DFT results

We ran HSE on Cl(O) (site 1 of 8) in Ti2TaNbO8 in Cm (substitution level 1/32) (remark: doubtful: the cell isn't fully relaxed) and found that its substitution energy is 2.86 eV.
We ran rMS-RPBEl on a (001) slab of NbIr (~10 Å thick, outermost Nb replaced by Hf) and found that its work function is 3.83 eV.
When In3GaP4 in R3m is calculated with GGA-PBEsol, the lattice constant a is 4.081 Å and the lattice constant c is 80.11 Å.
When a (110) film of VFeGa (about 10 Å thick, with In for the outermost Ga) is calculated with GGA-PBEsol, the mean distance to the nearest neighbour is 2.356 Å, the height between the outermost atoms is 9.334 Å and the distance from a replaced site to the nearest atom of the rest of the film is 2.686 Å.
We ran r²SCAN on Si8CGe7 in Cm and found that its lattice constant a is 12.55 Å, its lattice constant b is 7.599 Å and its lattice constant c is 9.082 Å.
We ran PET-OMat-S (machine-learned potential) on V(Cd)^0 in cadmium stannate in C2/m (28-atom host supercell, chemical potentials taken from the elemental phases) and found that its formation energy is 4.50 eV.
When Bi(Ge) in monoclinic manganese metagermanate (substitution level 1/8) is calculated with r²SCAN (remark: not the ground state), the net spin moment of the cell is 39 μB and the largest spin moment on one atom is 4.365 μB.
We ran HSE on MgFe6P4 in P-6m2 and found that its bulk modulus is 240 GPa.
We ran r2SCAN+SOC on SrPtAl3 in Fmm2 and found that its volume is 20.7 Å³/atom.
We ran r²SCAN on Cl(O) (site 4 of 5) in Na2H4NiSe2O10 in P-1 (substitution level 1/20) and found that its net spin moment of the cell is 5 μB and its largest spin moment on one atom is 1.723 μB.
When a (010)-oriented surface of Hf3Mo2Pd in Cmmm (6.9 Å slab) is calculated with GGA-PBEsol, the computed band gap is 0.00 eV.
We ran rMS-RPBEl on Mg4VO5 in I4/m (remark: not the ground state) and found that its largest spin moment on one atom is 2.613 μB.
When V(Se)^0 in Cu2ZnSnSe2Te2 in Fmm2 (supercell size: 32 atoms) is calculated with r²SCAN, the density of states within about 0.4 eV of the Fermi level is 0.137 states/eV per atom.
We ran r2SCAN+SOC on As(N) (site 3 of 4) in In5GaN4Sb2 in Cm (doped with 25% arsenic) and found that its density of states within about 0.4 eV of the Fermi level is 0.141 states/eV per atom.
When a (010)-oriented surface of HgZn2SSe2 in Cm (4.0 Å slab) is calculated with SCAN+rVV10, the electron affinity is 3.76 eV.
We ran r²SCAN on Sc3Rh2 in P-3m1 and found that its formation energy is -0.82 eV/atom.
We ran v2-sregTM on a (110)-oriented surface of CaZrIr2 in P4/mmm (11.4 Å slab) and found that its density of states within about 0.2 eV of the Fermi level is 0.829 states/eV per atom.
When As(P) in Y2PTe in R-3m (doped with 14.3% arsenic) is calculated with optB88-vdW, the density of states within about 0.4 eV of the Fermi level is 0.366 states/eV per atom.
We ran HSE on La substituting for Y in YRu2GeC in Cmcm (25% La) and found that its density of states within about 0.4 eV of the Fermi level is 0.409 states/eV per atom.
When the (100) surface of LaCo2Ga5 in Immm (9.9 Å film) is calculated with HSE, the density of states within about 0.2 eV of the Fermi level is 0.458 states/eV per atom.
We ran r2SCAN+rVV10 on a 2D slab of Tl2ReBr6 in C2/m (2 ML) (remark: not the ground state) and found that its cleavage energy is 0.23 J/m2.
We ran BEEF-vdW on alpha-titanium in P63/mmc and found that its density of states within about 0.4 eV of the Fermi level is 1.359 states/eV per atom.
When a (110)-oriented surface of PtNi2CuAl2 in P4mm (8.2 Å slab) is calculated with GGA-PBEsol, the density of states within about 0.2 eV of the Fermi level is 0.540 states/eV per atom.
When the (001) surface of HfPd8Al2 in Immm (12.2 Å film) is calculated with r2SCAN+SOC, the work function is 4.69 eV.